Computed values

compound & symmetry & functional & remark & lowest Γ-point phonon frequency excluding acoustic modes (imaginary reported as negative) [cm^-1] \\
\hline
CdMn2SSe2 & Imm2 & MACE-MPA-0 (machine-learned potential) & not the ground state & 49.99 \\
TaZrSe2 & P63/mmc & PBEsol & - & 11.15 \\
Hf3Pt & No. 223 & SOGGA & - & 77.73 \\
TiAg2Al & No. 123 & MACE-MPA-0 (machine-learned potential) & - & 84.16 \\